Calculated properties

Mn2VSbO6 (P1), neutral Mn vacancy by r2SCAN+U -> total magnetic moment change ΔM upon vacancy formation -7 μB